DFT results

DFT (PBEsol) predicts that V5Ni (P2/m) (+0.5% biaxial strain in the (001) plane) (remark: doubtful: it relaxed to a cell whose proportions differ from the given one's by over 8%) has a lowest optical-branch frequency at the BZ center (negative for an imaginary mode) of 143.7 cm^-1.

PET-MAD-S 1.6 (machine-learned potential) gives monoclinic Ag2PbZrS2Se2 (C2, No. 5) a lowest optical-branch frequency at the BZ center (negative for an imaginary mode) of 25.40 cm^-1.

r2SCAN+D3(BJ) predicts that SO2Cl2 (Fdd2) has a lowest optical-branch frequency at the BZ center (negative for an imaginary mode) of -29.91 cm^-1.

PET-MAD-S 1.6 (machine-learned potential) predicts that orthorhombic Rh2Ni2Mg3In (Fmmm, No. 69) (-1.5% equibiaxial strain in (100)) has a lowest optical-branch frequency at the BZ center (negative for an imaginary mode) of 59.08 cm^-1.

DFT (r2SCAN) gives monoclinic Ag2ZnSiO4 (Pc, No. 7) (+1.5% equibiaxial strain in (001)) a lowest optical-branch frequency at the BZ center (negative for an imaginary mode) of 41.35 cm^-1.

DFT (LDA) gives HfAuCd2 (F-43m) a lowest optical-branch frequency at the BZ center (negative for an imaginary mode) of 95.30 cm^-1.

PET-OMAD-S (machine-learned potential) gives orthorhombic ScAl2N3 (Imm2, No. 44) a lowest optical-branch frequency at the BZ center (negative for an imaginary mode) of 204.1 cm^-1.

hybrid DFT (HSE06) predicts that 2H-SiGe (strained +2.4% in shear between [11-20] and [0001]) has a lowest optical-branch frequency at the BZ center (negative for an imaginary mode) of 76.95 cm^-1.

BEEF-vdW predicts that orthorhombic SO2 (Aea2, No. 41) (at a pressure of 1 GPa) has a lowest optical-branch frequency at the BZ center (negative for an imaginary mode) of 62.92 cm^-1.

HSE06+D3 predicts that triclinic NaAlP2Se3S3 (P1, No. 1) has a lowest optical-branch frequency at the BZ center (negative for an imaginary mode) of 69.67 cm^-1.

DFT (r2SCAN) predicts that trigonal V2Ni (P-3m1, No. 164) has a lowest optical-branch frequency at the BZ center (negative for an imaginary mode) of 138.2 cm^-1.

PET-OMat-S (machine-learned potential) predicts that tetragonal BaV2P2 (I4/mmm, No. 139) has a lowest optical-branch frequency at the BZ center (negative for an imaginary mode) of 99.97 cm^-1.

PET-OMAD-S (machine-learned potential) gives trigonal Cu2ZrAs2 (P-3m1, No. 164) a lowest optical-branch frequency at the BZ center (negative for an imaginary mode) of 75.96 cm^-1.

DFT (PBEsol) predicts that tetragonal Ni2CuIn4 (I4/mmm, No. 139) has a lowest optical-branch frequency at the BZ center (negative for an imaginary mode) of 26.58 cm^-1, a phonon-limited in-plane resistivity ρ_ab at room temperature of 11.26 uOhm cm, a c-axis resistivity due to electron-phonon scattering at room temperature of 12.90 uOhm cm, an electron-phonon mass enhancement parameter λ of 0.386 and a mean free path of electrons at room temperature of 9.767 nm.

EAM (force field) predicts that gamma TiAl (ε = -3% along [001], all other strain components zero) has a lowest optical-branch frequency at the BZ center (negative for an imaginary mode) of 308.4 cm^-1.

DFT (r2SCAN) predicts that monoclinic SbGa3NAs3 (Pm, No. 6) has a lowest optical-branch frequency at the BZ center (negative for an imaginary mode) of 50.80 cm^-1.

DFT (PBEsol) predicts that GaAl3N4 (P3m1) has a lowest optical-branch frequency at the BZ center (negative for an imaginary mode) of 129.7 cm^-1, a mean phonon thermal conductivity κ_ph at a temperature of 300 K of 145.6 W/m·K, an in-plane (⊥ c) lattice thermal conductivity at room temperature of 178.9 W/m·K, a lattice thermal conductivity parallel to c (300 K) of 78.82 W/m·K and a mean phonon thermal conductivity κ_ph at room temperature, excluding phonon-isotope scattering of 151.0 W/m·K.

DFT (r2SCAN) gives monoclinic CdSnGeZnO4 (Pm, No. 6) (strained +3% in shear between [010] and [001]) a lowest optical-branch frequency at the BZ center (negative for an imaginary mode) of 54.92 cm^-1, a mean clamped-ion dielectric constant of 7.587 and a n_avg (long-wavelength limit, mean over directions) of 2.755.

DFT (r2SCAN) gives monoclinic Al2InGa2As5 (Cm, No. 8) (-2.4% equibiaxial strain in (010)) a lowest optical-branch frequency at the BZ center (negative for an imaginary mode) of 56.03 cm^-1.

DFT (PBEsol) gives rhombohedral SrIn2SnO6 (R3, No. 146) (at the lattice parameters of CaIn2SnO6) a lowest optical-branch frequency at the BZ center (negative for an imaginary mode) of 120.7 cm^-1, a mean clamped-ion dielectric constant of 4.486, a n_avg (long-wavelength limit, mean over directions) of 2.118 and an optical anisotropy Δn (n_e − n_o) of -0.048.

MEAM (force field) gives fluorite-type PtAl2 (Fm-3m, No. 225) (uniaxial strain ε = -1.2% along [001]) a lowest optical-branch frequency at the BZ center (negative for an imaginary mode) of 339.4 cm^-1.

PET-OMAD-S (machine-learned potential) predicts that monoclinic CdPb3Se2STe (Cm, No. 8) (at the lattice parameters of CdHg3Se2STe) has a lowest optical-branch frequency at the BZ center (negative for an imaginary mode) of 13.51 cm^-1.

DFT (LDA) predicts that tetragonal K2Li2SeTe (P4mm, No. 99) (uniaxial strain ε = +2.4% along [110]) has a lowest optical-branch frequency at the BZ center (negative for an imaginary mode) of 81.12 cm^-1, a mean clamped-ion dielectric constant of 4.456 and a n_avg (long-wavelength limit, mean over directions) of 2.111.

GFN1-xTB (tight binding) predicts that SiSn (P63mc) (-1.5% biaxial strain in the (0001) plane) has a lowest optical-branch frequency at the BZ center (negative for an imaginary mode) of 25.86 cm^-1.

SevenNet-0 (machine-learned potential) gives cubic TiCo4Ga (F-43m, No. 216) (at the lattice parameters of LuCo4Ga) a lowest optical-branch frequency at the BZ center (negative for an imaginary mode) of 32.19 cm^-1.

BLYP predicts that MgHgTe2 (P-4m2) (+0.5% biaxial strain in the (001) plane) has a lowest optical-branch frequency at the BZ center (negative for an imaginary mode) of 29.07 cm^-1.

SevenNet-0 (machine-learned potential) gives monoclinic ScNbO4 (C2/c, No. 15) a lowest optical-branch frequency at the BZ center (negative for an imaginary mode) of 98.04 cm^-1.

DFT (r2SCAN) predicts that rhombohedral In3Ga2P3Sb2 (R3m, No. 160) (uniaxial strain ε = +1% along [1-100]) has a lowest optical-branch frequency at the BZ center (negative for an imaginary mode) of 27.06 cm^-1.

DFT (r2SCAN) gives monoclinic BaSr3Au4Sb4 (C2/m, No. 12) a lowest optical-branch frequency at the BZ center (negative for an imaginary mode) of 42.27 cm^-1.

r2SCAN+rVV10 predicts that trigonal Sc2GeSb2Te7 (P-3m1, No. 164) has a lowest optical-branch frequency at the BZ center (negative for an imaginary mode) of 14.08 cm^-1.

DFT (PBEsol) gives tetragonal TiGaAl2 (I4/mmm, No. 139) a lowest optical-branch frequency at the BZ center (negative for an imaginary mode) of 138.9 cm^-1, a phonon-limited in-plane resistivity ρ_ab at room temperature of 9.656 uOhm cm, a c-axis resistivity due to electron-phonon scattering at room temperature of 11.19 uOhm cm, an electron-phonon mass enhancement parameter λ of 0.176 and a mean free path of electrons at room temperature of 14.70 nm.

DFT (r2SCAN) gives SrZrSeO6 (P312) (on the lattice of SrZrTeO6) a lowest optical-branch frequency at the BZ center (negative for an imaginary mode) of 98.10 cm^-1, a mean clamped-ion dielectric constant of 3.603, a n_avg (long-wavelength limit, mean over directions) of 1.898 and an optical anisotropy Δn (n_e − n_o) of -0.299.